First-principles data

Calculations on K2MnHf3S8 (R3m) with r2SCAN+rVV10 yield an E_coh with spin-orbit coupling of 5.17 eV/atom.

With DFT-r2SCAN, we obtain for IrMgCa2O6 (No. 12) an E_coh with spin-orbit coupling of 5.24 eV/atom.

Calculations on WNi3Rh2 (Cmmm) with DFT-r2SCAN yield an E_coh with spin-orbit coupling of 5.37 eV/atom.

With DFT-r2SCAN, we obtain for Hf2LiN3 (No. 63) an E_coh with spin-orbit coupling of 6.33 eV/atom.

With DFT-r2SCAN, we obtain for NbTaO5 (No. 9) an E_coh with spin-orbit coupling of 6.95 eV/atom.

Calculations on CaPtO3 (Pnma) with DFT-r2SCAN yield an E_coh with spin-orbit coupling of 4.91 eV/atom.

With r2SCAN+rVV10, we obtain for C4H12Cl4N2Pt (Cmce) an E_coh with spin-orbit coupling of 3.86 eV/atom.

With DFT-r2SCAN, we obtain for NiMn2Hf3 (No. 123) an E_coh with spin-orbit coupling of 5.01 eV/atom.